Simulation summary

[r2SCAN meta-GGA] RbAu3 in P-62m: calculated electronic band gap = 0.00 eV
[r2SCAN meta-GGA] BiF5 in I4/m, no. 87: density = 5.62 g/cm³, energy above the lowest-energy combination of other phases = -117 meV atom⁻¹, cohesive energy (E_coh) = 3.05 eV/atom [measured: density 5.4 g/cm³ (tetragonal)]
[r2SCAN+rVV10] GaSeBr in Pnma, no. 62: me* = 0.31 m_e
[r2SCAN meta-GGA] Ac2Cu in R-3m, no. 166: net spin moment = 0.00 μB/atom
[isotropic Eliashberg theory in PBEsol] Li2H in R-3m: isotropic Eliashberg Tc = 1.7 K
[r2SCAN+rVV10] Y2C2HCl in C2/m, no. 12: E_form = -1.09 eV/atom
[r2SCAN meta-GGA] A15 Mo3Al in Pm-3n: density = 8.60 g/cm³, energy above the lowest-energy combination of other phases = -129 meV atom⁻¹, electronic DOS g(EF) = 0.43 per eV per atom [measured: density 8.2 g/cm³]
[HSE06 with spin-orbit coupling] Cs2PtI6 in I4mm, no. 107: offset of the lowest direct bandgap above the fundamental bandgap (HSE06 hybrid functional with spin–orbit interaction) = 0.29 eV, HSE06 band gap reduction due to spin-orbit coupling = 0.25 eV